When MoMn4Al (space group No. 216) is calculated with r²SCAN, the shear modulus is 78.0 GPa, the Young's modulus is 183 GPa, the Poisson ratio is 0.17, the density is 7.11 g/cm³, the hydrostatic bulk modulus is 92.6 GPa and the universal anisotropy index is 0.03.
We ran r²SCAN on V4AlC3 MAX phase (space group No. 194) and found that its shear modulus is 178 GPa, its Young's modulus is 425 GPa, its Poisson ratio is 0.19, its density is 5.33 g/cm³, its hydrostatic bulk modulus is 232 GPa and its universal anisotropy index is 0.02. As measured, V4AlC3 (P63/mmc) has a density of 5.16 g/cm³ (theoretical density from lattice parameters).
When BaMgTiF7 (space group P21/c) is calculated with r2SCAN+U, the shear modulus is 29.3 GPa, the Young's modulus is 75.9 GPa, the Poisson ratio is 0.29, the density is 4.28 g/cm³, the hydrostatic bulk modulus is 61.2 GPa and the universal anisotropy index is 0.46.
We ran r2SCAN+rVV10 on Y2BiGaS6 (space group No. 11) and found that its shear modulus is 19.7 GPa, its Young's modulus is 50.1 GPa, its Poisson ratio is 0.27, its density is 4.27 g/cm³, its hydrostatic bulk modulus is 35.4 GPa and its universal anisotropy index is 1.5.
We ran r²SCAN on Sr2AlRhO6 (space group Fm-3m) and found that its shear modulus is 106 GPa, its Young's modulus is 265 GPa, its Poisson ratio is 0.26, its density is 5.87 g/cm³, its hydrostatic bulk modulus is 182 GPa and its universal anisotropy index is 0.04.
When Ti4Rh5Pt4 (space group No. 87) is calculated with r²SCAN, the shear modulus is 97.4 GPa, the Young's modulus is 256 GPa, the Poisson ratio is 0.32, the density is 13 g/cm³, the hydrostatic bulk modulus is 231 GPa and the universal anisotropy index is 0.56.
We ran r²SCAN on WPd2Pt3 (space group No. 65) and found that its shear modulus is 99.1 GPa, its Young's modulus is 263 GPa, its Poisson ratio is 0.33, its density is 18 g/cm³, its hydrostatic bulk modulus is 255 GPa and its universal anisotropy index is 0.31.
We ran r²SCAN on Ta3MoMn2 (space group P4/mmm) and found that its shear modulus is 97.6 GPa, its Young's modulus is 258 GPa, its Poisson ratio is 0.32, its density is 13.8 g/cm³, its hydrostatic bulk modulus is 243 GPa and its universal anisotropy index is 0.46.
We ran r2SCAN+U on Bi2MnF12 (space group No. 1) and found that its shear modulus is 20.1 GPa, its Young's modulus is 49.3 GPa, its Poisson ratio is 0.23, its density is 5.79 g/cm³, its hydrostatic bulk modulus is 24.1 GPa and its universal anisotropy index is 3.5.
When Ca7Ge3N2 (space group Cmmm) is calculated with r²SCAN, the shear modulus is 38.9 GPa, the Young's modulus is 93.9 GPa, the Poisson ratio is 0.21, the density is 3.28 g/cm³, the hydrostatic bulk modulus is 52.6 GPa and the universal anisotropy index is 0.17.
We ran r²SCAN on Mn2NiPt6 (space group No. 69) and found that its shear modulus is 87.9 GPa, its Young's modulus is 232 GPa, its Poisson ratio is 0.32, its density is 17.1 g/cm³, its hydrostatic bulk modulus is 216 GPa and its universal anisotropy index is 0.60.
We ran r2SCAN+rVV10 on ordered TlTe0.5S1.5 (space group No. 62) and found that its shear modulus is 9.4 GPa, its Young's modulus is 24.8 GPa, its Poisson ratio is 0.33, its density is 6.44 g/cm³, its hydrostatic bulk modulus is 22.0 GPa and its universal anisotropy index is 3.3.
When NdAlH6 (space group No. 166) is calculated with r²SCAN, the shear modulus is 53.8 GPa, the Young's modulus is 130 GPa, the Poisson ratio is 0.21, the density is 3.99 g/cm³, the hydrostatic bulk modulus is 72.6 GPa and the universal anisotropy index is 0.89.
We ran r²SCAN on Sc3Co2Al (space group P4/mmm) and found that its shear modulus is 64.0 GPa, its Young's modulus is 156 GPa, its Poisson ratio is 0.22, its density is 4.57 g/cm³, its hydrostatic bulk modulus is 91.7 GPa and its universal anisotropy index is 0.24.
When CsBaVS4 (space group No. 62) is calculated with r2SCAN+rVV10, the shear modulus is 12.3 GPa, the Young's modulus is 31.9 GPa, the Poisson ratio is 0.30, the density is 3.69 g/cm³, the hydrostatic bulk modulus is 26.3 GPa and the universal anisotropy index is 0.58.
When SrNiZnGe2 (space group No. 119) is calculated with r²SCAN, the shear modulus is 44.4 GPa, the Young's modulus is 112 GPa, the Poisson ratio is 0.26, the density is 6.39 g/cm³, the hydrostatic bulk modulus is 78.6 GPa and the universal anisotropy index is 0.15.
When ZrTi2B6 (space group No. 191) is calculated with r²SCAN, the shear modulus is 250 GPa, the Young's modulus is 564 GPa, the Poisson ratio is 0.13, the density is 5.07 g/cm³, the hydrostatic bulk modulus is 250 GPa and the universal anisotropy index is 0.14.
When YZr5In6 (space group No. 71) is calculated with r²SCAN, the shear modulus is 49.0 GPa, the Young's modulus is 125 GPa, the Poisson ratio is 0.27, the density is 7.56 g/cm³, the hydrostatic bulk modulus is 90.6 GPa and the universal anisotropy index is 0.83.
We ran r²SCAN on Y2MnS4 (space group Fd-3m) and found that its shear modulus is 26.7 GPa, its Young's modulus is 70.8 GPa, its Poisson ratio is 0.32, its density is 3.52 g/cm³, its hydrostatic bulk modulus is 67.1 GPa and its universal anisotropy index is 0.23. In the lab, Y2MnS4 (orthorhombic, Cmcm) shows a density of 3.94 g/cm³.
When ordered Mg2Sn0.5Ge0.5 (space group No. 166) is calculated with r²SCAN, the shear modulus is 41.3 GPa, the Young's modulus is 97.3 GPa, the Poisson ratio is 0.18, the density is 3.38 g/cm³, the hydrostatic bulk modulus is 50.3 GPa and the universal anisotropy index is 0.02.
When SrSc2Ni9 (space group R-3m) is calculated with r²SCAN, the shear modulus is 60.8 GPa, the Young's modulus is 160 GPa, the Poisson ratio is 0.31, the density is 7.17 g/cm³, the hydrostatic bulk modulus is 143 GPa and the universal anisotropy index is 0.37.
When Ba2Nd2Cu2Ti2O11 (space group No. 123) is calculated with r²SCAN, the shear modulus is 83.6 GPa, the Young's modulus is 211 GPa, the Poisson ratio is 0.26, the density is 6.61 g/cm³, the hydrostatic bulk modulus is 142 GPa and the universal anisotropy index is 0.33.
When C30H28N2NiS4 (space group P-1) is calculated with r2SCAN+rVV10, the shear modulus is 3.5 GPa, the Young's modulus is 9.5 GPa, the Poisson ratio is 0.37, the density is 1.53 g/cm³, the hydrostatic bulk modulus is 11.3 GPa and the universal anisotropy index is 3.7.
We ran r²SCAN on Zr2NbMoC4 (space group No. 160) and found that its shear modulus is 189 GPa, its Young's modulus is 461 GPa, its Poisson ratio is 0.22, its density is 7.35 g/cm³, its hydrostatic bulk modulus is 277 GPa and its universal anisotropy index is 0.12.